r2SCAN predicts that Ti4S5Te3 (space group P3m1, trigonal) has a density of states within about 0.4 eV of the Fermi level of 0.465 states/eV per atom.